Simulation summary

* low-cristobalite SiO2(101) with 4.9 F per nm², ligand transfer F* + ZrCl4 → Cl* + ZrFCl3, which hands Cl to a top Si atom (originally bonded to 3 O and 1 F), 1.63 nm² cell: transition-state theory on ωB97M-V//r²SCAN+rVV10 (remark: r2SCAN+rVV10 missed its lab check on barriers; a higher saddle may lie on the way) log10 of the reaction rate per free site (s⁻¹) from the gas at 1 Torr and 150 °C -6.1, log10 of the reaction rate per free site (s⁻¹) from the gas at 1 Torr and 250 °C -4.9, log10 of the reaction rate per free site (s⁻¹) from the gas at 1 Torr and 350 °C -4.1, log10 k (k in s⁻¹) at 150 °C, starting from the adsorbed state 0.3, log10 k (k in s⁻¹) at 250 °C, starting from the adsorbed state 2.5, log10 k (k in s⁻¹) at 350 °C, starting from the adsorbed state 3.9
* Ge(111) with one Br on each top Ge atom, etch step Cl2(g) → Cl (on a further Br) + Cl (on a further Ge), with the surface's Ge-Br parted, which frees BrCl (the first reaction of Cl2 near the Ge-Ge back bond of (*Ge)3GeBr), 1.25 nm² cell: transition-state theory on HSE06-D3(BJ)//r²SCAN+rVV10 (remark: r2SCAN+rVV10 missed its lab check on barriers; another bond may react more easily) log10 of the reaction rate per free site (s⁻¹) from the gas at 1 Torr and 25 °C -38.3, log10 of the reaction rate per free site (s⁻¹) from the gas at 1 Torr and 250 °C -20.6, log10 of the reaction rate per free site (s⁻¹) from the gas at 1 Torr and 600 °C -11.1, log10 k (k in s⁻¹) at 25 °C, starting from the adsorbed state -31.6, log10 k (k in s⁻¹) at 250 °C, starting from the adsorbed state -12.9
* Si(100)-(2×1), with one H on each dimer atom, etch step (*Si)2(*SiH)Si• + COF2(g) → (*Si)2(*SiH)SiF + COF(g) (the dangling bond taking F from COF2), 1.18 nm² cell: transition-state theory on RPBE//r²SCAN+rVV10 (remark: r2SCAN+rVV10 missed its lab check on barriers; semilocal DFT tends to lower or remove radicals' barriers) log10 of the reaction rate per free site in s⁻¹ from the gas phase at 1 Torr and 25 °C -16.9, log10 of the reaction rate per free site in s⁻¹ from the gas phase at 1 Torr and 250 °C -8.4, log10 of the reaction rate per free site in s⁻¹ from the gas phase at 1 Torr and 600 °C -3.7
* β-Si3N4(0001) slab whose surface carries 6.0 F atoms and 6.0 NH species per nm², ligand transfer F* + SiHCl(CH3)2 → Cl* + SiHF(CH3)2, which hands Cl to a top Si atom (originally bonded to 3 N and 1 F), 1.50 nm² cell: transition-state theory on r²SCAN+rVV10 (remark: this method missed its lab check on barriers) log10 of the reaction rate per free site (s⁻¹) from the gas at 1 Torr and 150 °C -21.7, log10 of the reaction rate per free site (s⁻¹) from the gas at 1 Torr and 250 °C -17.6, log10 of the reaction rate per free site (s⁻¹) from the gas at 1 Torr and 350 °C -14.7, log10 k (k in s⁻¹) at 150 °C, starting from the adsorbed state -15.1, log10 k (k in s⁻¹) at 250 °C, starting from the adsorbed state -9.9, log10 k (k in s⁻¹) at 350 °C, starting from the adsorbed state -6.4